Calculated properties

The Ta_Zr–Cl_O center in monoclinic O2Zr (charge +1, spin 1/2, on the O site with 3 Zr at a mean 2.09 Å, about C1 symmetry, nucleus: Zr with 7 O at 2.04 to 2.25 Å, 3.34 Å from the atom with the most spin) was studied in r²SCAN on HSE06 geometries (remark: hardly checked against measurements for such a metal; the isotropic part is numerically unsure by about 3 MHz; the isotropic part lacks core polarization; in a test radical the isotropic part was over 25% off the all-electron value), where its a_iso(⁹¹Zr) equals -10.6 MHz.